When Mg2ZnCdTe4 [Pm] ((001) biaxial strain, ε∥ = +2.4%, ε⊥ = 0) is calculated with r2SCAN, the average nearest-neighbour interatomic distance is 2.774 Å, the min. Cd–1NN distance is 2.858 Å and the longest Cd–neighbour distance in the first coordination sphere is 2.898 Å.